{"formula": "monoclinic YSr₅Se₆ (0 1 0) surface", "sg": "C2/m", "case": "top layer 2 Sr, then 2 Se", "xc": "r2SCAN+rVV10", "tensile surface stress averaged over directions [N/m]": 0.5}
{"formula": "WNiP2", "sg": "P63/mmc", "case": "(10-10) surface, ending in P over WNi", "xc": "r2SCAN meta-GGA", "tensile surface stress averaged over directions [N/m]": 1.7}
{"formula": "orthorhombic AlY₂ (0 0 1) surface", "sg": "Pnma", "case": "top layer Y, then Al", "xc": "r2SCAN meta-GGA", "tensile surface stress averaged over directions [N/m]": 1.0}
{"formula": "tetragonal W₅Si₃ (1 0 0) surface", "sg": "I4/mcm", "case": "top layer W, then Si", "xc": "r2SCAN meta-GGA", "tensile surface stress averaged over directions [N/m]": 3.0}
{"formula": "hexagonal La₅Sb₃ (10-10) surface", "sg": "P6₃/mcm", "case": "top layer Sb, then La", "xc": "r2SCAN+rVV10", "tensile surface stress averaged over directions [N/m]": 1.2}
{"formula": "tetragonal IrAl₂O₆ (1 0 0) surface", "sg": "P4₂/mnm", "case": "top layer O (out of 3 O), then 2 O (out of 3 O) and Al₂Ir", "xc": "r2SCAN meta-GGA", "tensile surface stress averaged over directions [N/m]": -0.3}
{"formula": "orthorhombic PtZrSi (0 0 1) surface", "sg": "Pnma", "case": "top layer Zr, then Si", "xc": "r2SCAN meta-GGA", "tensile surface stress averaged over directions [N/m]": 3.6}
{"formula": "monoclinic Nb₄TaSe₂S₂ (0 0 1) surface", "sg": "C2/m", "case": "top layer Se, then Nb", "xc": "r2SCAN meta-GGA", "tensile surface stress averaged over directions [N/m]": -1.2}
{"formula": "monoclinic CsSb₂F₇ (1 1 -1) surface", "sg": "C2/c", "case": "top layer F, then F", "xc": "r2SCAN meta-GGA", "tensile surface stress averaged over directions [N/m]": 0.2}
{"formula": "monoclinic CaBaSiS₄ (1 0 -1) surface", "sg": "P2₁/m", "case": "top layer Ca, then 3 S", "xc": "r2SCAN+rVV10", "tensile surface stress averaged over directions [N/m]": 0.3}
{"formula": "MgHf5N6", "sg": "C2/m", "case": "(001) surface, ending in half a plane of MgHf2 over 3 N", "xc": "r2SCAN meta-GGA", "tensile surface stress averaged over directions [N/m]": -0.9}
{"formula": "triclinic InAsO₄·H₂O (0 1 0) surface", "sg": "P-1", "case": "top layer H (out of OH), then O, H, O (out of OH) and In", "xc": "r2SCAN meta-GGA", "tensile surface stress averaged over directions [N/m]": 0.5}
{"formula": "tetragonal Fe₅B₂P (0 0 1) surface", "sg": "I4/mcm", "case": "top layer a half-occupied layer of P, then 2 Fe", "xc": "r2SCAN meta-GGA", "tensile surface stress averaged over directions [N/m]": 1.2}
{"formula": "Ti6Sn2P", "sg": "P-62m", "case": "(10-10) surface, ending in Ti over Sn", "xc": "r2SCAN meta-GGA", "tensile surface stress averaged over directions [N/m]": 1.7}
{"formula": "Ni2In-type InCu₂ (11-23) surface", "case": "top layer a half-occupied layer of CuIn, then Cu", "xc": "r2SCAN meta-GGA", "tensile surface stress averaged over directions [N/m]": 2.6}
{"formula": "HgZn3S4", "sg": "Pmn21", "case": "(110) surface, ending in HgS over ZnS", "xc": "r2SCAN meta-GGA", "tensile surface stress averaged over directions [N/m]": 0.0}